Computed values

1. SrIrCoSi2 (space group I-4m2, no. 119): OFR2 (remark: doubtful: it includes the strain energy of another functional's geometry) heat of formation -0.71 eV per atom
2. Na2LaTlI6 (space group R3, no. 146), neutral Na vacancy defect (site 2 of 2), simulation box of 30 atoms: LDA (remark: doubtful: the moment doesn't fit the electron count, so bands are partly filled on this k-mesh) total spin magnetic moment of the cell 0.548 μ_B, maximum site-projected spin moment 0.084 μ_B
3. CaNbBi2O8 (space group Cmmm, no. 65), (100) slab, 10.4 Å thick: r²SCAN+D3(BJ) work function Φ 6.84 eV
4. tungsten triselenide (space group P21/m, no. 11): rVV10 V/N 21.6 Å3/atom
5. Mg2LaPt2 (space group P2/m, no. 10), Sn at the Mg position, on 1 of 12 sublattice sites: PBEsol substitutional energy -0.18 eV
6. post-perovskite magnesium metasilicate, Ru at the Mg position, on 1 of 12 sublattice sites: r2SCAN substitutional energy 6.79 eV
7. Ni6InPdSn3Sb (space group Pmm2, no. 25): LDA heat of formation -0.25 eV per atom
8. CaZnGa3 (space group I-4m2, no. 119), neutral Ca on the Zn site, pure-element reservoirs, 25-atom supercell: MACE-MPA-0 (machine-learned potential) formation energy E_f 0.66 eV
9. CsKNaI3 (space group C2/m, no. 12): r2SCAN V/N 45.0 Å3/atom
10. Nb3W3PtAl (space group R3, no. 146): r2SCAN DOS within ~0.4 eV of EF 0.986 states/eV per atom, excess enthalpy over a mechanical mixture of Pm-3 W6PtAl and Pm-3 Nb6PtAl 34.24 meV atom⁻¹
11. Ti2Nb2CN3 (space group C2/m, no. 12), (010) slab, 4.6 Å thick: PBEsol work function Φ 3.68 eV
12. TiCoAl (space group Cmcm), (001) surface, 6.0 Å film: optB86b-vdW DOS within ~0.2 eV of EF 0.913 states/eV per atom
13. NaPbIrH6 (space group F-43m, no. 216): SCAN (remark: doubtful) direction-averaged hole mass mh (harmonic mean) 2.182 m₀
14. rutile-type ZrO2 (space group P42/mnm): HSE06 direction-averaged hole mass mh (harmonic mean) 1.861 m₀
15. Ba2LuInO5 (space group Cm, no. 8): PBEsol calculated band gap 2.60 eV
16. BeAg2SiTe4 (space group I-4), Sn substituting for Si, 1 in 4: HSEsol calculated max. energy gap near EF 1.371 eV, calculated energy of the lowest unoccupied state relative to the highest occupied state 1.371 eV